- TiPo in P63/mmc: DFT-LDA formation energy per atom -0.25 eV per atom
- HfTaSi in I4/mmm, (001) surface plane, 14.5 Å thin film: DFT (PBEsol) work function φ 3.38 eV
- Ti6CSb2 in Fm-3m, (111) surface, 14.3 Å film: HSE06 hybrid DFT (remark: doubtful: it includes the strain energy of another functional's geometry) γ_surf 1.42 J m⁻²
- Ba7Bi3O2 in I4/mmm: r2SCAN meta-GGA cell length a 5.368 Å, lattice constant c 29.64 Å
- Mg2PtAg3O6 in C2/m, (010) surface plane, 13.8 Å thin film: DFT (PBEsol) γ_surf 0.92 J m⁻²
- Y3Cu3Al2In in Amm2: optB88-vdW density of states within about 0.4 eV of the Fermi energy 0.538 states/eV per atom
- FrAgSnCl4F2 in C2: r2SCAN meta-GGA formation energy per atom -1.74 eV per atom
- Pd3Bi in Pmma, (100) surface plane, 7.0 Å thin film: DFT (PBEsol) density of states within about 0.2 eV of the Fermi energy 0.606 states/eV per atom
- Mg3ZrIr4 in P4/mmm: GAM density of states within about 0.4 eV of the Fermi energy 0.422 states/eV per atom
- Ba2Au2SnAs in P-6m2, neutral Ba vacancy, 24-atom cell: r2SCAN meta-GGA mean radial displacement of the defect's first coordination shell (positive outward) 0.023 Å, maximum displacement of a host atom from its unrelaxed position 0.187 Å
- YPb3 in Pm-3m, Ca-for-Y substitution (CaY), dopant: Ca, 25%: r2SCAN meta-GGA cell length a 4.876 Å, average distance from the dopant site to its 12 nearest neighbors 3.468 Å, ΔV/V (per-atom volumes) 0.936 %
- V6GaPd in Pm-3: DFT (PBEsol) volume 13.3 Å³ per atom
- Co3Ni in R-3m, (11-20) surface plane, 6.1 Å thin film: MEAM (force field) γ_surf 2.04 J m⁻²
- MnFe2Co3 in Cmmm, (010) surface, 12.0 Å film: HSE06 hybrid DFT work function φ 4.14 eV
- Ca4Ir in Pm-3m, neutral vacancy on the Ir sublattice (VIr), simulation box of 40 atoms: AM05 density of states within about 0.4 eV of the Fermi energy 0.707 states/eV per atom
- Ba3SnS4 in Pmm2, neutral vacancy on the S sublattice (VS) (next to 6 Ba), simulation box of 32 atoms: HSE06 hybrid DFT (remark: doubtful: the moment doesn't fit the electron count, so bands are partly filled on this k-mesh) calculated largest energy gap near the Fermi level 0.685 eV, calculated E_gap (HOMO-LUMO) 0.000 eV, total magnetization of the cell 1.499 Bohr magnetons, maximum site-projected spin moment 0.060 Bohr magnetons
- Hf5S5Se3Te2 in Cm: r2SCAN+D3(BJ) cell length a 23.00 Å, b-axis length 3.733 Å, lattice constant c 8.983 Å
- Y5Ge3 in P63/mcm: r2SCAN meta-GGA density of states within about 0.4 eV of the Fermi energy 0.529 states/eV per atom
- Rb4AlInGa4 in Imm2: HSE06 hybrid DFT theoretical density 3.983 g cm⁻³, mean nearest-neighbour (NN) spacing 2.997 Å, cell length a 6.302 Å, b-axis length 15.57 Å, lattice constant c 6.479 Å, mean bond length at the Al site for 4-fold coordination 2.644 Å
- TaMnFeSn in F-43m, neutral Fe on the Sn site (FeSn), 32-site supercell, all Δμ = 0 relative to the elemental phases: r2SCAN+rVV10 (remark: doubtful: the cells may differ in a second way, such as a distortion that only some of them made, so their differences needn't come from the stated change) energy of formation 0.25 eV
- Ti4SnBiN2 in P-6m2, (11-20) surface plane, 8.0 Å thin film: HSE12 density of states within about 0.2 eV of the Fermi energy 0.333 states/eV per atom
- Zn2SSe in Cm, neutral Se on the S site (SeS) (site 2 of 4), simulation box of 32 atoms: r2SCAN meta-GGA mean radial displacement of the defect's first coordination shell (positive outward) 0.083 Å, maximum displacement of a host atom from its unrelaxed position 0.090 Å
- Ta2Nb in P-3m1: PET-MAD-S 1.6 (machine-learned potential) volume 18.2 Å³ per atom
- Li6CuB4O10 in P1, neutral vacancy on the O sublattice (VO) (site 8 of 10), 42-site supercell, all Δμ = 0 relative to the elemental phases: DFT (PBEsol) energy of formation 5.91 eV